DFT results

crystal & space group & system & theory & remark & result \\
\hline
Mg2NbIn & P4/mmm & neutral V_In, calculated in a cell of 32 atoms & DFT-r2SCAN & - & average outward displacement of the defect's nearest neighbors -0.020 Å; maximum host-atom displacement 0.100 Å \\
MgPbSn2Te4 & P2/m & neutral Pb_Te (next to 1 Mg, 2 Pb and 3 Sn), vs. pure elements, 32 atoms/cell & DFT-HSE06 & doubtful: it includes the strain energy of another functional's geometry & defect formation energy 2.0 eV \\